Simulation summary

Crystal & Space group & Case & Functional & Result \\
\hline
Pb$_{2}$SnMgTe$_{4}$ & C2/m & - & GGA-PBEsol & density 7.159 g/cm3; avg. NN distance r$_{NN}$ 3.066 Å; a-axis lattice constant 14.79 Å; b-axis length 4.440 Å; c-axis length 7.655 Å; lattice angle β of the conventional cell 99.73 degrees \\
CoNi5 & P4/mmm & +1% biaxial strain in the (001) plane & GGA-PBEsol & electronic density of states near the Fermi level (within about 0.2 eV) 1.400 states/eV per atom; spin polarisation of the electronic states near the Fermi level -76.20 %; maximum local spin moment 1.718 Bohr magnetons; total energy per atom referenced to zero strain 2.053 meV atom⁻¹; average in-plane stress (tensile positive) 2.959 GPa \\